[the study of doping limits (r2SCAN, against HSE06's band edges)] Au4CdGe2S7 in Cc, no. 9: n-type doping limit below the conduction-band bottom = 1.10 eV
[HSE] ZnCuAgSiTe4 in I-4, no. 82: formation energy = -0.28 eV per atom
[a search for hops corrected in HSE06 (with a learned potential, which alone relaxed some or all structures)] NiGeB2O6 in R-3, no. 148, ion: O, by: vacancy, directions: 3: migration barrier for O by vacancies in all three directions, by HSE06 = 1.54 eV
[r2SCAN's harmonic phonons, and in part a learned potential's expansion of a structure that it relaxed and DFT didn't] orthorhombic CaHfO3 in Pnma: zero-point shift of the gap, with r2SCAN's phonons = -479 meV, shift of the gap at 300 K from the static crystal's, with r2SCAN's phonons = -569 meV, change of the gap with temperature near 300 K, with r2SCAN's phonons = -0.590 meV/K
[G0W0 with the Wannier-Mott model (from r2SCAN)] GeSi7 in P-43m (remark: with the binding by the Wannier-Mott model): calculated optical gap by G0W0 and the Bethe-Salpeter equation = 1.09 eV, energy of the lowest direct exciton by G0W0 and the Bethe-Salpeter equation = 1.09 eV
[r2SCAN+rVV10] Li2MgZrO4 in I-4m2: formation energy = -2.99 eV per atom
[r²SCAN] Sn2Pd3P in Cmc21, no. 36: volume = 18.2 Å³ per atom
[r²SCAN] Sc3Te4 in I4/mmm, no. 139: density = 5.40 g/cm³, energy above competing phases = 80 meV/atom, cohesive energy = 4.39 eV/atom, states at Fermi level = 0.36 per eV per atom
[r2SCAN+rVV10] (0001) VHg3O2F6 surface in R-3m, no. 166: semilocal electron affinity = 5.92 eV, semilocal ionisation energy = 6.40 eV
[r²SCAN] β-Li3PO4: depth of the self-trapped hole's level = 2.66 eV, hole self-trapping energy = 0.95 eV
[GGA-PBEsol] GaNiHf4 in P4/mcc, no. 124: net magnetic moment = 0.00 μB per atom
[r²SCAN] (001) beta-ZrSi surface: surface energy = 1.86 J/m²